According to r2SCAN-L, Co₂IrSi₃ (P4/mmm, no. 123) has a volume per atom of 11.5 Å³/atom.
According to GW (G0W0@PBEsol), V (Im-3m) has a density of states within about 0.4 eV of the Fermi energy of 1.635 states/eV per atom.
At the r²SCAN level, Ba₄SeS₅ (Cm, no. 8) shows a total (electronic + ionic) dielectric constant of 17.8.
At the SevenNet-l3i5 (machine-learned potential) level, Sr₄MgCdP₂As₂ (Pm, no. 6) shows a formation enthalpy of -0.94 eV atom⁻¹.
At the GGA-PBEsol level, gallia (Pbcn, no. 60) (-1% uniaxial strain along [001]) shows a lowest zone-center optical phonon frequency (negative if imaginary) of 134.9 1/cm.
According to r²SCAN, MgV₂S₆ (C2/m, no. 12) (-3% biaxial strain in the (001) plane) has a strain-induced change in total energy of 8.633 meV atom⁻¹ and a mean biaxial stress (tension positive) of -2.017 GPa.
At the DD-r2SCANH level, CaSnTe₂ (R3̄m, no. 166) shows a theoretical VBM–CBM gap of 1.67 eV.
According to PBEsol+DMFT, AgNi₄Zn₅ (P4/mmm, no. 123) has a largest screened d-shell local moment in the paramagnetic phase of 0.050 μ_B, a largest instantaneous d-shell magnetic moment of 0.905 μ_B and a quasiparticle mass renormalization of 1.223.
At the HISS level, Ag4Al3 (Immm) (+1% biaxial strain in the (001) plane) shows a volume per atom of 16.7 Å³/atom.
At the r²SCAN level, FrAgF₅ (C2/m, no. 12) (-1% biaxial strain in the (010) plane) shows a volume per atom of 18.3 Å³/atom.
According to GGA-PBEsol, ZrTi3S8 (R-3m) has a Debye characteristic temperature from elastic data of 366.2 K.
According to GLLB-SC, Sr₂HfS₄ (I4/mmm, no. 139) (on the lattice of Ba2HfS4) has a theoretical VBM–CBM gap of 2.04 eV.